Hf2Si2O5N2 (amorphous), reaction Si-N + HBr → Si-Br + H-N of one molecule with one Si-N bond, at one 1.75 Å bond picked for a low transition state and as typical, with the attacked Si bonded to 2 O and 2 N, and the leaving N to 3 Si at angles of 110° and 120° to the bond by PBE0-D3(BJ) on r2SCAN+rVV10 geometries (remark: a learned potential made the glass; the attacked bond doesn't fully break) -> calculated cell bandgap at the Γ point after the reaction 4.93 eV
BPSG dielectric containing three boron and two phosphorus atoms per 14 silicon atoms (represented by Si28B6P4O75), reaction P-O + HBr → P-Br + H-O of one molecule with one P-O bond, one typical site, d(P–O) = 1.56 Å, ∠P–O–Si = 143°, attacked P coordination 4 O, leaving O coordination 1 P + 1 Si by PBE0-D3(BJ) on r2SCAN+rVV10 geometries (remark: the glass is a bond-switching model) -> calculated Eg(Γ) before the molecule arrives 7.73 eV, calculated Γ-point band gap of the supercell in the pre-reaction complex 7.03 eV, calculated zone-centre energy gap of the cell at the reaction's saddle point 5.34 eV, calculated cell bandgap at the Γ point after the reaction 7.46 eV
InGaZnO4 (amorphous), reaction Zn-O + HBr → Zn-Br + H-O of one molecule with one Zn-O bond, one representative 1.97 Å bond, the attacked zinc having 4 O neighbours and the leaving O having 1 Zn, 1 Ga and 2 In neighbours at 104°, 106° and 112° from the bond by PBE0-D3(BJ) on r2SCAN+rVV10 geometries (remark: a learned potential made the glass; the molecule falls apart with no barrier) -> calculated cell bandgap at the Γ point after the reaction 3.35 eV
SnO2 (amorphous), reaction Sn-O + HBr → Sn-Br + H-O of one molecule with one Sn-O bond, single 2.04 Å bond picked for low TS energy, attacked Sn 6-fold coordinated by O, leaving O 3-fold coordinated by Sn with its other bonds at 100° and 121° to this one by PBE0-D3(BJ) on r2SCAN+rVV10 geometries (remark: a learned potential made the glass; the molecule splits at another bond first; the attacked bond doesn't fully break) -> calculated cell bandgap at the Γ point after the reaction 2.40 eV
densified amorphous SiO2, reaction Si-O + H2 → Si-H + H-O of one molecule with one Si-O bond, at one 1.62 Å bond picked as typical, with the attacked Si bonded to 4 O, and the leaving O to 2 Si at an angle of 137° to the bond by PBE0-D3(BJ) on r2SCAN+rVV10 geometries (remark: the glass is a bond-switching model) -> calculated Eg(Γ) before the molecule arrives 8.19 eV, calculated Γ-point band gap of the supercell in the pre-reaction complex 8.23 eV, calculated zone-centre energy gap of the cell at the reaction's saddle point 6.94 eV, calculated cell bandgap at the Γ point after the reaction 7.88 eV
amorphous TeO2, reaction Te-O + NH3 → Te-NH2 + H-O of one molecule with one Te-O bond, at one 1.99 Å bond picked as typical, with the attacked Te bonded to 4 O, and the leaving O to 2 Te at an angle of 126° to the bond by r2SCAN+rVV10 (remark: a learned potential made the glass) -> calculated Eg(Γ) before the molecule arrives 3.00 eV, calculated Γ-point band gap of the supercell in the pre-reaction complex 2.89 eV, calculated cell bandgap at the Γ point after the reaction 3.00 eV
amorphous GeSe2, reaction Ge-Se + H2O → Ge-OH + H-Se of one molecule with one Ge-Se bond, at one 2.39 Å bond picked as typical, with the attacked Ge bonded to 4 Se, and the leaving Se to 2 Ge at an angle of 78° to the bond by PBE0-D3(BJ) on r2SCAN+rVV10 geometries (remark: a learned potential made the glass; the highest of 2 saddles) -> calculated zone-centre energy gap of the cell at the reaction's saddle point 2.34 eV
AlN (amorphous), reaction Al-N + CH3OH → Al-OCH3 + H-N of one molecule with one Al-N bond, a single bond of length 1.86 Å selected for low TS energy, target Al bound to 4 N, departing N bound to 4 Al at 86°, 107° and 162° from the bond by PBE0-D3(BJ) on r2SCAN+rVV10 geometries (remark: a learned potential made the glass; the molecule falls apart with no barrier; the attacked bond doesn't fully break) -> calculated cell bandgap at the Γ point after the reaction 4.30 eV
MgSiO3 (amorphous), reaction Mg-O + HCl → Mg-Cl + H-O of one molecule with one Mg-O bond, attack at the Mg of one MgO6 unit, on a typical 1.92 Å bond whose leaving O is linked to 1 Si and 2 Mg at 127° and 128° to it by PBE0-D3(BJ) on r2SCAN+rVV10 geometries (remark: a learned potential made the glass) -> calculated Eg(Γ) before the molecule arrives 6.43 eV
amorphous Nb2O5, reaction Nb-O + HCl → Nb-Cl + H-O of one molecule with one Nb-O bond, at one 2.09 Å bond picked for a low transition state, with the attacked Nb bonded to 5 O, and the leaving O to 2 Nb at an angle of 127° to the bond by PBE0-D3(BJ) on r2SCAN+rVV10 geometries (remark: a learned potential made the glass) -> calculated Eg(Γ) before the molecule arrives 5.09 eV
TiSi2O6 (amorphous), reaction Ti-O + NH3 → Ti-NH2 + H-O of one molecule with one Ti-O bond, one scissile bond of 1.82 Å selected for a low-lying transition state, with 4 O around the target Ti and 2 Ti around the leaving O, whose other bond is at 131° to it by r2SCAN+rVV10 (remark: a learned potential made the glass) -> calculated Eg(Γ) before the molecule arrives 3.83 eV, calculated Γ-point band gap of the supercell in the pre-reaction complex 3.69 eV, calculated cell bandgap at the Γ point after the reaction 3.52 eV